{"compound": "HfIr2Zn", "space_group": "Fm-3m", "method": "r²SCAN", "calculated SOC-corrected band gap [eV]": 0.00}
{"compound": "Sn₃Sb₂Se", "space_group": "#14", "method": "r2SCAN+rVV10", "calculated SOC-corrected band gap [eV]": 0.00}
{"compound": "HfAgZn4", "space_group": "P4/mmm", "method": "r²SCAN", "calculated SOC-corrected band gap [eV]": 0.00}
{"compound": "Ba4LaTa3O12", "space_group": "Im-3m", "method": "HSE06", "calculated SOC-corrected band gap [eV]": 0.00}